Calculated properties

According to DFT (r2SCAN), an O atom (bonded to 3 Ga; 2.74 Å from the defect) at an O vacancy holding one H (charge +1; as H on metal; the missing O was bonded to 3 Ga; nearest metals Ga at 1.7 Å, Ga at 1.9 Å, Ga at 2.8 Å, Ga at 2.9 Å and Ga at 3.2 Å) in amorphous Ga2O3 (remark: not checked against measurements; a learned potential made the glass; without the cell's charged background, about 0.2 eV higher per unit of positive charge; with the core hole its sign may differ) has an initial-state contribution to the O 1s binding energy shift from the average over O atoms in the defect-free film of -0.50 eV and an initial-state ΔBE(O 1s) vs. the same atom without the defect of 0.17 eV.
At the DFT (r2SCAN) level, Mn on Ag's site next to a vacancy of Ag in Ag (space group Fm-3m) (in the lowest form on its migration path) shows a site-projected magnetic moment at the solute, μ_solute of 4.4 μ_B and a change in total magnetic moment due to the defect of 4.7 μ_B.
According to LC-ωPBE-D3(BJ)/SMD//B3LYP-D4, the aqueous cleavage of the Si-O bond of Si(C(CH3)3)(CH3)2-OSiH3 (a cluster model of a silylated oxide or low-k film) by F⁻ (3 further explicit waters, etchant at 1 mol/L, associative path) (remark: this method missed its lab check) has a Gibbs free energy of the reactant complex relative to the separated reactants at 25 °C of 36.5 kJ mol⁻¹, a first transition-state free energy referenced to the reactants at infinite separation (silicon–fluorine bond formation, 25 °C) of 109.7 kJ mol⁻¹, a Gibbs free energy change for forming the intermediate adduct from the separated reactants at 25 °C of 109.8 kJ mol⁻¹, a ΔG_TS2 relative to the free reactants (Si-O breaking, T = 25 °C) of 121.7 kJ mol⁻¹ and a Gibbs free energy of the product complex relative to the separated reactants at 25 °C of 63.2 kJ mol⁻¹.
According to PBEsol on HSE06 geometries, arsenic on the nitrogen site adjacent to arsenic on the nitrogen site (AsN–AsN) in hexagonal GaN (charge +1, spin 1/2, about Cs symmetry, nucleus: Ga with 4 N at 1.93 to 1.95 Å, 5.05 Å from the atom with the most spin, mean of 2 alike) has a ⁶⁹Ga quadrupole coupling constant of -5.66 MHz and a Voronoi spin population of the atom of 0.006 electrons.
At the r2SCAN-D4//ωB97X-D3(BJ) level, the gas-phase insertion SnCl2 + GeH2 → Sn(GeH2Cl)Cl (remark: the bond is only partly broken in the product) shows a ΔH of reaction at 298 K of -157.0 kJ mol⁻¹.
At the DFT (r2SCAN) level, an O atom (bonded to 2 In and 1 Ga; 2.76 Å from the defect) at interstitial H (charge -1; as H on metal; nearest metals In at 2.0 Å, In at 2.0 Å, Ga at 2.6 Å, Zn at 3.2 Å and In at 3.3 Å) in amorphous 2:3:1 indium-gallium-zinc oxide (remark: not checked against measurements; a learned potential made the glass; usually not the lowest form at this charge; without the cell's charged background, about 0.2 eV higher per unit of positive charge; with the core hole its sign may differ) shows an initial-state contribution to the O 1s binding energy shift from the average over O atoms in the defect-free film of -0.29 eV and an initial-state ΔBE(O 1s) vs. the same atom without the defect of -0.04 eV.
At the ωB97X-D3(BJ) level, the gas-phase Co(CH₂CHCH₂)(CO)₂ + HI → CoH(CH₂CHCH₂)I(CO)₂ oxidative addition transition state (singlet channel, step 2 out of 2) shows a d(I–H) for the bond broken by the reaction of 1.93 Å, a Mayer bond order for the iodine–hydrogen bond that undergoes cleavage in the reaction of 0.41, a Co–I distance (bond formed in the reaction) of 2.57 Å, a Mayer bond order of the Co–I bond formed in the reaction of 0.66, a Co–H distance (bond formed in the reaction) of 1.52 Å and a Mayer bond order of the Co–H bond formed in the reaction of 0.49.
At the DFT (r2SCAN) level, an In atom (with a share of the trapped electrons; neighbours O at 2.03, 2.15 and 2.17 Å; nearest metal Zn at 2.50 Å; 1.77 Å from the defect) at an O vacancy with one H 3.4 Å away (charge -1; as H on metal; the missing O was bonded to 4 Zn; the metals nearest to the vacant site are In at 1.8 Å, Zn at 1.9 Å, Zn at 1.9 Å, Zn at 2.7 Å and Zn at 3.1 Å) in amorphous InZnO_x (In/Zn = 1/3) (remark: not checked against measurements; a learned potential made the glass; it may ionize in a larger cell; metals trap two of the electrons, and in HSE06 such forms are almost never as stable as charge +1; without the cell's charged background, about 0.2 eV higher per unit of positive charge; with the core hole its sign may differ) shows an initial-state contribution to the In 1s binding energy shift from the average over In atoms in the defect-free film of 0.20 eV and an initial-state ΔBE(In 1s) vs. the same atom without the defect of -0.04 eV.
At the binary-encounter-Bethe (BEB) theory on G0W0 levels//ωB97X-D3(BJ) level, gaseous AgCp (name: (cyclopentadienyl)silver) (remark: not checked against measurements) shows a total electron-impact ionization cross section at 50 eV of 18.5 Å², a total electron-impact ionization cross section at 70 eV of 19.3 Å², a total electron-impact ionization cross section at 100 eV of 18.7 Å², a total electron-impact ionization cross section at 200 eV of 15.0 Å², a total electron-impact ionization cross section at 500 eV of 8.90 Å² and a total electron-impact ionization cross section at 1000 eV of 5.43 Å².
At the r2SCAN ΔSCF level, an O atom (neighbours Zn at 1.93 Å (which has 3 O), Zn at 1.95 Å (4 O), Zn at 1.98 Å (5 O), Zn at 2.01 Å (4 O); 2.67 Å from the defect) at an O vacancy holding one H (charge -1; as H on metal; the missing O was bonded to 1 Ga and 3 Zn; nearest metals Zn at 1.8 Å, Zn at 1.9 Å, Ga at 2.3 Å, Zn at 2.4 Å and Zn at 3.3 Å) in amorphous Ga-Zn oxide (Ga:Zn = 1:2) (remark: not checked against measurements; a learned potential made the glass; metals trap two of the electrons, and in HSE06 such forms are almost never as stable as charge +1; includes a lasting rearrangement of the glass; without the cell's charged background, about 0.2 eV higher per unit of positive charge) shows a ΔEB(O 1s) with respect to the pristine-film O average of -0.50 eV.
According to HSE06 on r2SCAN geometries, an O atom (bonded to 1 Ga and 3 Zn at 1.82 to 2.07 Å) in amorphous 1:3:6 indium-gallium-zinc oxide (defect-free quenched configuration #6) (remark: such values missed their lab check; a learned potential made the glass; the sign means little, as η is near 1) has a ¹⁷O quadrupolar coupling constant C_Q of -2.14 MHz.
According to HSE06 (partly with r2SCAN force constants) + T-matrix and Boltzmann transport, a vacancy on the Zr sublattice of m-ZrO₂ (defects of charge -4 at 1×10²⁰ cm⁻³, 300 K, single-mode relaxation time approximation, no scattering by free electrons or holes) (remark: the same calculation in r2SCAN missed its lab check on dopants that give free carriers; the defect's scattering is probably a little low; the change in the bonds probably reaches beyond the atoms calculated; the host's anharmonic force constants fit less well than usual; a lower structure may have been missed; this charge state may not be the stable one) has a phonon MFP at 50% thermal conductivity accumulation of 14 nm.
At the DFT (r2SCAN) level, an In atom (bonded to 5 O; 3.78 Å from the defect) at an O vacancy (charge 0; the missing O was bonded to 1 In and 2 Ga; nearest metals Ga at 1.5 Å, Ga at 1.7 Å, In at 2.7 Å, Ga at 3.3 Å and Zn at 3.6 Å) in amorphous 3:2:1 indium-gallium-zinc oxide (remark: such values missed their lab check, which had only other elements; a learned potential made the glass; the sign means little, as η is near 1) shows an indium-115 quadrupolar coupling C_Q of -196 MHz and a quadrupolar asymmetry parameter ηQ of 0.94.
At the DFT (r2SCAN) level, a single oxygen vacancy near the interface between (100)-oriented orthorhombic HfO₂ and the amorphous SiO₂ beneath it (0.7 Å inside o-HfO₂ from interface #1, site with 2 Hf neighbours) (remark: one site in one model; the same calculation in HSE06 missed its lab check) shows an Et − EV (+1/0, o-HfO₂) of 4.13 eV.
At the RPBE//r2SCAN+rVV10 level, the etch step (*O)2SiF2 + H(g) → (*O)SiHF2 + *O• (H• breaking the Si-O back bond, from the Si side; once the site has reacted with 1 HF) on amorphous SiO₂ with a surface OH concentration of 4.1 × 10¹⁴ cm⁻² (cleaving the 1.61 Å bond of one Si at the site, initially bound to F (1.57, 1.58 Å) and O (1.60, 1.61 Å), 1.45 nm² slab cell) (remark: r2SCAN+rVV10 missed its lab check on barriers; a lower path may exist; one patch of a glass that a learned potential made; one site of one small amorphous model; semilocal DFT tends to lower or remove radicals' barriers; the saddle may be that of another motion; the surface is metastable, as it has a lower form) shows an intrinsic activation barrier (referenced to the adsorbed reactants) of 1.73 eV, an E(TS) − E(separated reactants) of 1.84 eV, a reverse barrier from an intermediate of 0.40 eV and an overall energy barrier (largest rise from any state to a later one) of 1.84 eV.
According to r2SCAN molecular dynamics, the recoil ejection of WO2 from the surface of O/W(110) at a coverage of 4.7 atoms/nm² (whole WO₂ group kicked away from the surface along its normal, ligands shared with neighbours included, 10 W-W and 4 O-W surface bonds, W 1.15 Å below the topmost atom, 0.85 nm² slab cell at 0 K, single trajectory, 14.04 eV recoil, fragment = kicked atoms and clinging ligands, less whatever has broken away) has a perpendicular kinetic energy of the ejecting fragment, t = 197.74 fs of 0.72 eV, a perpendicular kinetic energy of the ejecting fragment, t = 239.72 fs of 0.19 eV and a perpendicular kinetic energy of the ejecting fragment, t = 308.58 fs of 0.32 eV.
At the DD-r2SCAN level, Mg on Al's site next to N on O's site in theta-Al2O3 (space group C2/m) (in its lowest form at each charge) (remark: its two charges lie on unlike sites or axes; not checked against measurements) shows a (+1/0) thermodynamic transition level above the valence band edge of 2.68 eV, a dε(+1/0)/dP, referenced to the VBM of 0 meV/GPa and a pressure derivative of the (+1/0) level depth below the conduction-band minimum of 46 meV/GPa.
At the r2SCAN+rVV10 on rescaled rev-vdW-DF2 geometries level, outward H migration at the mixed Mo/Si termination of tetragonal MoSi₂(110) (1.9 × 10¹⁴ H atoms/cm², migration from the most favorable site 2.15–4.3 Å deep to the most favorable one no deeper than 2.15 Å) (remark: not checked against measurements) shows an overall activation energy (no ZPE) of 0.46 eV.
At the hybrid DFT (HSE06) level, Au on Si's site next to interstitial Mn in diamond cubic Si (space group Fd-3m) (charge -1, spin 5/2, about C3v symmetry, nucleus: Si with 3 Si at 2.32 Å and 1 Au at 2.33 Å, 4.84 Å from the atom with the most spin) (remark: sensitive to the k-mesh) shows a Voronoi spin population of the atom of -0.012 electrons, a local s-channel spin population (PAW-sphere projection) of -0.002 electrons, a p-orbital spin population in the atom's PAW sphere of -0.005 electrons and a d-projected spin magnetization within the atom's PAW sphere of 0.001 electrons.
According to LAK on r2SCAN geometries, a Zn atom (bonded to 3 O; to 4 O without the defect; 2.53 Å from the defect) at interstitial H (charge -1; as a hydroxyl; nearest metals Zn at 2.5 Å, In at 2.6 Å, In at 2.8 Å, Zn at 2.8 Å and In at 3.5 Å) in amorphous InZnO_x (In/Zn = 1/1) (remark: such values missed their lab check; a learned potential made the glass; it may ionize in a larger cell; metals trap two of the electrons, and in HSE06 such forms are almost never as stable as charge +1; includes a lasting rearrangement of the glass) has a zinc-67 quadrupolar coupling C_Q of 49.4 MHz.
According to RPBE//rev-vdW-DF2, the reaction Co(acac)3* → Co(CH3C(O)CHC(CH2)O)(acac)2* + H* on Si-terminated CoSi2(111) precovered with 4.0 CH3 per nm² (1.49 nm² cell, acac: acetylacetonate) has a saddle-point energy with respect to the gaseous reactant of 2.55 eV.
According to CCSD(T)//ωB97X-D3(BJ), gaseous InMe2(nBu) (name: butyldimethylindium) (remark: not checked against measurements) has a first vertical ionization energy of 8.59 eV, an adiabatic ionization potential of 7.57 eV, an AEA of 0.32 eV and a VDE (anion) of 1.02 eV.
According to hybrid DFT (HSE06), interstitial Au in 3C-SiC (space group F-43m) (remark: a lower state may be missing; the guest may have taken a host atom's site; this method missed its lab check on levels) has a ZPL (e⁻ capture at q = +2) of 1.64 eV, a reorganisation energy λ for electron capture by a centre of charge +2 of 0.29 eV, an avg. phonon energy (e⁻ capture at q = +2) of 80 meV, a lower-bound Huang-Rhys factor for capture of an electron by the defect with charge +2 of 3.6, a classical NMP barrier (e⁻ capture, initial charge state +2) of 1.58 eV and a vertical emission energy for radiative electron capture by the +2 state of 1.35 eV.
According to r2SCAN on HSE06 geometries, scandium on the silicon site (ScSi) in beta-Si₃N₄ (space group #176) (charge 0, spin 1/2, about Cs symmetry, nucleus: Si with 4 N at 1.71 to 1.74 Å, 1.74 Å from the atom with the most spin, the lower in isotropic coupling's size of 2 such) has a Voronoi spin population of the atom of 0.001 electrons.